Calculated properties

Crystal & Case & Functional & Remark & Reaction enthalpy at 298 K [eV] \\
\hline
the reaction NbH3Cp2(g) + Si2Cl6(g) + 5/2 H2(g) → NbSi2(s) + 2 CpH(g) + 6 HCl(g) & - & CCSD(T) with measured sublimation enthalpies and rev-vdW-DF2's formation energy of the solid & - & 3.57 \\
the reaction Ru(C6H6)(tmm)(g) + 11 O3(g) → Ru(s) + C6H6(g) + 4 CO2(g) + 11 O2(g) + 3 H2O(g) & tmm: trimethylenemethane & ωB97M(2) with measured sublimation enthalpies & the same calculation in ωB97M-V missed its lab check & -45.51 \\